Na2WOCl5 (I4mm) was studied in BLYP (remark: doubtful: it includes the strain energy of another functional's geometry), where its energy of formation equals -1.58 eV per atom.

Within r2SCAN, BaCaSiBi (Pmmm, No. 47) is found to have a volume of 31.3 Å³ per atom.

TiNb2Mn3 (P4/mmm) (+1% uniaxial strain along [100]) was studied in AM05, where its calculated band gap equals 0.00 eV.

IrNi3 (Pm-3m) was studied in BLYP (remark: doubtful: it includes the strain energy of another functional's geometry), where its energy of formation equals 0.08 eV per atom.